Computed values

Crystal; Symmetry; System; Method; Remark; Result
Li4UO5 (lithium uranium oxide); I4/m; (110) facet, 4.7 Å thin film; PBEsol+SOC; -; E_vac − E_CBM 3.20 eV
Ba2Cu3O5 (barium copper oxide); Cmmm; -; r2SCAN; -; "lattice parameter a 3.980 Å; b 19.45 Å; unit-cell parameter c 3.858 Å"
La2SbSe; R-3m; (11-20) facet, 8.9 Å thin film; HSE06; doubtful: it includes the strain energy of another functional's geometry; specific surface energy 0.93 J m-2
Li3CuCl4 (lithium copper chloride); R3m; (11-20) facet, 5.7 Å thin film; HSE06; -; "mean nearest-neighbour distance 2.285 Å; film thickness t from the outermost nuclear positions 4.113 Å; minimum nearest-neighbour distance 2.257 Å"
GeSi5C2; P3m1; (11-20) surface, 5.0 Å film; PBEsol; -; work function Φ 5.13 eV
PtS2; Fd-3m; neutral S vacancy, 24-atom cell, S-rich; WC; doubtful: it includes the strain energy of another functional's geometry; formation energy 1.95 eV
monoclinic La2MnNiO6; -; (010) facet, 10.8 Å thin film; PBEsol; -; highest spin magnetic moment among all atomic sites 2.618 μ_B
Hf2Si (hafnium silicide); -; (10-10) film, approximately 12 Å thick, with Ti on the outermost Hf sites; HSE12s; -; computed energy gap 0.00 eV
CsRbTl2I4 (cesium rubidium thallium iodide); P2/m; Pb incorporated on the Tl sublattice (site 1 of 2), 1 in every 8 substituted; BEEF-vdW; -; "net spin magnetic moment per cell 1 μ_B; highest spin magnetic moment among all atomic sites 0.303 μ_B"
Ta13Mo3 intermetallic; Amm2; -; r2SCAN; -; "lattice parameter a 6.535 Å; b 9.189 Å; unit-cell parameter c 9.348 Å"
Br2Cl4HOs; C2/m; -; rev-vdW-DF2; -; formation energy -0.45 eV/atom
ScCuGe (scandium copper germanide); P-62m; (10-10) facet, 5.6 Å thin film; PBEsol; -; specific surface energy 1.91 J m-2
Br4Cl2K2Nb; C2/m; (001) facet, 5.9 Å thin film; TM; -; density of states N(E) averaged over approximately EF ± 0.2 eV 1.180 states/eV per atom
glaserite-type K3Mo2NaO8; P-3m1; -; HSE06; -; "computed maximum gap around the Fermi energy 6.257 eV; computed ε(lowest unoccupied) − ε(highest occupied) 6.257 eV"
TiGa2 intermetallic; I4_1/amd; (001) facet, 18.1 Å thin film; HSEsol; -; computed energy gap 0.00 eV
Ta2Ru intermetallic; P4/mmm; (101) facet, 12.1 Å thin film; HSE06; -; density of states N(E) averaged over approximately EF ± 0.2 eV 0.541 states/eV per atom